{"formula": "SrIn2P2", "sg": "P6_3/mmc", "case": "lanthanum on the strontium site (LaSr), 1 in every 6 substituted", "xc": "PBE+D3(BJ)", "remark": "doubtful: the moment doesn't fit the electron count, so bands are partly filled on this k-mesh", "calculated widest band gap in the vicinity of the Fermi level [eV]": 0.227, "calculated energy of the lowest unoccupied state relative to the highest occupied state [eV]": 0.000}